Calculated properties

We ran r2SCAN+rVV10 on ordered Na0.5Li0.5N3 (P-1, No. 2) and found that its net magnetization is 0.00 μB per atom.
We ran r2SCAN+rVV10 on Ba2BiScO5 (I4mm) and found that its formation energy from the elements is -2.81 eV per atom.
In experiments on KSCN (Pbcm), the formation enthalpy is -200.2 kJ/mol (298 K). When KSCN (Ima2, No. 46) is calculated with DFT-PBEsol, the formation energy from the elements is -0.39 eV per atom.
When double perovskite Pb2MgTeO6 (R-3, No. 148) is calculated with a calculation of effective masses (r2SCAN on HSE06's structure, without spin-orbit coupling), the average effective mass of holes with the r²SCAN functional is 1.42 mₑ, the DOS effective mass of electrons mde is 0.62 mₑ, the lightest principal electron mass is 0.55 mₑ, the largest principal value of the conduction-band effective mass tensor is 0.68 mₑ, the energy separation to the next conduction band at the CBM is 3.78 eV and the hole DOS mass is 4.59 mₑ.
We ran DFT-r2SCAN on ordered Cd0.75Zn0.25GeO3 (R3, No. 146) and found that its net magnetization is 0.00 μB per atom.
When B1 LuSe is calculated with DFT-PBEsol, the Allen–Dynes logarithmic average frequency is 7.2 meV, the London penetration depth λL in the clean limit is 41 nm, the clean-limit coherence length is 123 nm, the superconducting gap variation over the Fermi surface is 69 % and the product λ⟨ω²⟩ of EPC constant and mean square phonon frequency is 96 meV².
When Na2SnTeO6 (R-3, No. 148) is calculated with DFT-r2SCAN, the effective mass of electrons is 0.47 mₑ.
When NaYO2 (P6_3/mmc, No. 194) is calculated with DFT-r2SCAN, the formation energy from the elements is -3.02 eV per atom.
We ran DFT-PBE on Na2AuC6 (P-3m1, No. 164) (wavelength: 633, thickness: 10) and found that its CIELAB b* is -25, its metric chroma (C*) is 26, its solar absorption efficiency of a flat surface is 56 %, its daylight transmission through a film of thickness 10 nm is 87 % and its spectral width of the hyperbolic region is 0.77 eV.
We ran DFT-r2SCAN on NaPb2BrF4 (P4/mmm, No. 123) and found that its mass per unit volume is 6.56 g/cm3, its energy relative to competing phases is -1 meV atom⁻¹ and its cohesive energy Ec is 3.84 eV per atom.
We ran r2SCAN+rVV10 on HgTi2Si2N5 (P-3m1, No. 164) and found that its mass per unit volume is 6.10 g/cm3, its cohesive energy Ec is 5.79 eV per atom and its density of states at the Fermi energy is 0.149 per eV per atom.
We ran a calculation of effective masses (r2SCAN on HSE06+D3's structure, without spin-orbit coupling) on SrSeS (Ima2, No. 46) and found that its mh* along the lightest direction is 0.36 mₑ, its hole effective mass in the heaviest direction is 2.07 mₑ, its splitting between the top two valence bands at the VBM is 1.25 eV, its minimum interband spacing to the next-higher band over near-edge electron states is 0.27 eV and its smallest separation ΔE_min to the next band for near-edge hole states is 1.15 eV.